Computed values

Calculations on a (11-20)-oriented surface of CoOsF6 (No. 148) (t_film = 7.8 Å) with DFT-HSE06 yield an EA of 5.97 eV.